First-principles data

With PBEsol, we obtain for Fe3YBa2O8 (space group P4/mmm, no. 123) (biaxially strained by -0.75% in the (100) plane) a calculated band-gap energy of 0.00 eV. With HSE06, we obtain for PbGe4S3Te2 (space group I4mm, no. 107) a calculated band-gap energy of 0.30 eV. With r2SCAN, we obtain for Pt4Mg2B (space group Cmmm, no. 65) (P = 9 GPa) a calculated band-gap energy of 0.00 eV. With HSE06, we obtain for AgPt6Zr (space group P4/mmm, no. 123) (biaxially strained by +1.2% in the (001) plane) a calculated band-gap energy of 0.00 eV.